First-principles data

Formula, Space group, System, Functional, Average volume per atom [Å^3/atom]
ScCoNiB2, I-4m2, -, HSE06 hybrid DFT, 10.0
Hf3Fe2Ni, P4/mmm, +1% uniaxial strain along [100], MACE-MPA-0 (machine-learned potential), 15.7
Au2In3Sn, P-4m2, -, r²SCAN+SOC, 23.8
PdNi2Sn4, R-3m, under 4 GPa, r2SCAN meta-GGA, 18.4
Na4LiI5, Immm, -, HSE06 hybrid DFT, 32.7
BeAg2GeTe3Se, P1, +3% biaxial strain in the (001) plane, DFT-LDA, 25.8
Li2MgCdP2, P-4m2, -, MACE-MPA-0 (machine-learned potential), 18.5
Mg3CdO4, Cmmm, -, DFT (PBEsol), 10.4
InAuCu2Sn8, I4/mmm, -, DFT (PBEsol), 24.5
NbAgCoNi3, R3m, -, DFT-LDA, 11.9
TiNbAl4, F-43m, -, WC, 15.7
InB4As5, Imm2, -, r2SCAN meta-GGA, 16.0